DFT results

We ran RPBE//rev-vdW-DF2 on SiH3SiH2SiH2 on CoSi(100) (Co/Si termination) precovered by 1,4-diisopropyl-1,4-diazabutadiene at 0.6 per nm² (1.56 nm² cell, iPr-dad: 1,4-diisopropyl-1,4-diazabutadiene) (remark: the same calculation in rev-vdW-DF2 missed its lab check on clean surfaces; an adsorbed state may be short-lived) and found that its E_f (vs. SiH4(g), H2(g)) is -1.80 eV.
When interstitial H near the interface of HfO2 on GaN(0001) (1.2 Å into the GaN from interface 1, the Ga face, (0001), of GaN against HfO2, bonded to 1 N at charge +1, bonded to 1 Ga + 1 Hf at charge -1, Fermi level at the VBM of GaN, against H2 molecules) is calculated with HISS (remark: one site in one model; includes a wider rearrangement of the stack; the H stays a proton, with its electrons on the stack's own atoms; not checked against measurements), the formation energy of the defect with charge q = 0 is 1.65 eV.
When Rh(100)-adsorbed Rh(CF3C(O)CC(CF3)O)(CO)2 is calculated with r2SCAN+rVV10//rev-vdW-DF2 (remark: the same calculation in rev-vdW-DF2 missed its lab check), the reaction energy of formation from solid rhodium and the gases CH4, H2O, HF and H2 is 11.14 eV.
We ran HISS on an O-vacancy defect close to the Al2O3-on-InP(001) interface (InP termination: In) (4.6 Å into the amorphous Al2O3 from interface 1, the upper cation-terminated (001) face of InP against Al2O3, at a site bonded to 3 Al, Fermi level at the VBM of InP, against O2 molecules) (remark: one site in one model; a charge may be bound only by the small cell; not checked against measurements) and found that its formation energy of the defect with charge q = +1 is 3.70 eV.
When an O vacancy near the interface of amorphous ZrO2 on amorphous Al2O3 (0.0 Å into the amorphous Al2O3 from interface 1, at a site bonded to 2 Al + 1 Zr, Fermi level at the VBM of amorphous ZrO2, against O2 molecules) is calculated with hybrid DFT (HSE06) (remark: one site in one model; a lower structure may be missing; not checked against measurements), the formation energy of the defect with charge q = +2 is -3.29 eV.
We ran r2SCAN+rVV10//rev-vdW-DF2 on HCO on CH2CHCH2-precovered Ir(211) (1.8 CH2CHCH2/nm²) (1.09 nm² cell) (remark: the same calculation in rev-vdW-DF2 missed its lab check on clean surfaces) and found that its E_form (ref. CH4(g), H2O(g), H2(g)) is 0.78 eV and its ΔΔE_ads vs. clean surface (positive = weaker binding) is 0.08 eV.
We ran hybrid DFT (HSE06) on an Al vacancy near the interface of Si3N4 on the polar faces of Al0.25Ga0.75N (5.8 Å into the Al0.25Ga0.75N from interface 1, the metal face, (0001), of Al0.25Ga0.75N against Si3N4, at a site bonded to 4 N, Fermi level at the VBM of Al0.25Ga0.75N, against fcc Al) (remark: one site in one model; the defect moves or rebonds away from this site; a hybrid's energy for a metal is a doubtful reference; not checked against measurements) and found that its formation energy of the defect with charge q = +4 is 6.70 eV, its formation energy of the defect with charge q = +3 is 6.80 eV and its formation energy of the defect with charge q = +2 is 8.07 eV.
We ran HISS on interstitial H in amorphous In-Hf-Zn oxide (In:Hf:Zn = 3:1:2) (mean over sites, Fermi level at the conduction band minimum, against ½H2) (remark: a learned potential made the glass; not checked against measurements) and found that its formation energy at charge +1 is -0.16 eV and its formation energy of the defect with charge -1 (non-hydride configurations excluded at charge -1) is 0.32 eV.
When interstitial H near the interface of SiO2 on relaxed Si0.25Ge0.75(001) (1.2 Å into the amorphous SiO2 from interface 2, bonded to 1 Ge at charge +1, bonded to 1 Si at charge -1, Fermi level at the VBM of Si0.25Ge0.75, against H2 molecules) is calculated with HISS (remark: one site in one model; its rebonding leaves an atom further out short of a bond; its depth differs with its charge; not checked against measurements), the formation energy of the defect with charge q = -1 is 1.63 eV.
We ran hybrid DFT (HSE06) on H_i near the a-HfO2/a-SiO2 interface (4.0 Å into the amorphous HfO2 from interface 1, bonded to 1 O at charge +2, bonded to 3 Hf at charge -1, Fermi level at the VBM of amorphous HfO2, against H2 molecules) (remark: one site in one model; not converged with the cell's size; not checked against measurements) and found that its formation energy of the defect with charge q = +2 is -3.27 eV.
We ran RPBE//rev-vdW-DF2 on Ni(CH2CHCH2)Cp adsorbed on Ni/Si-terminated NiSi(111) precovered with 2.6 N(CH3)2 per nm² (1.16 nm² cell) (remark: the same calculation in rev-vdW-DF2 missed its lab check on clean surfaces) and found that its formation energy w.r.t. Ni(CH2CHCH2)(C5H5)(g) is 1.04 eV.
We ran optB88-vdW//rev-vdW-DF2 on CH3CH2O adsorbed on the (110) face of molybdenum with an existing adlayer of 2.3 acac/nm² (1.75 nm² cell, acac: acetylacetonate) (remark: the same calculation in rev-vdW-DF2 missed its lab check on clean surfaces; the layer has a lower arrangement that the search missed) and found that its E_form (ref. CH4(g), H2O(g), H2(g)) is -0.14 eV.